crystal & system & theory & remark & result \\
\hline
GaN(0001) surface with Cl at three-quarter coverage with respect to the top Ga layer & one impact of a neutral 15 eV Ar atom, normal incidence, aimed 0.1 Å from the highest atom (Cl), path passing 0.13 Å from Cl 2.1 Å above the top and 0.40 Å from Ga at the top, slab at 0 K & r²SCAN molecular dynamics & one trajectory, not a mean & largest depth attained by Ar along the inward normal from the uppermost host atom (negative above it) -3.47 Å; projectile–Cl distance of closest approach 1.78 Å \\
fluorinated monoclinic HfO2(-111), with 18.3 F per nm², after adding 3.1 HF per nm² & one impact of a neutral 25 eV Ar atom, perpendicular incidence, target point 0.1 Å from the highest Hf, line 0.82 Å from F lying 1.7 Å above the top and 0.10 Å from Hf lying at the top, substrate at 0 K & PBEsol molecular dynamics & not checked against measurements; one trajectory, not a mean & largest depth attained by Ar along the inward normal from the uppermost host atom (negative above it) -1.58 Å; maximum kinetic energy of any recoiling slab atom 12.21 eV \\